DFT results

We ran r2SCAN on the neutral V_P defect (next to 4 Al) in GaAl2P3 [P3m1] (24-atom host supercell) (remark: doubtful: the k-mesh, or the interpolation on it, may be too coarse) and found that its net spin moment of the cell is 1.001 μB and its largest spin moment on one atom is 0.071 μB.
We ran MVS on the neutral V_Hf defect (next to 6 Se) in Hf2Sn2S3Se5 [P3m1] (36-atom host supercell) (remark: doubtful: the moment doesn't fit the electron count, so bands are partly filled on this k-mesh) and found that its net spin moment of the cell is 3.75 μB and its largest spin moment on one atom is 0.402 μB.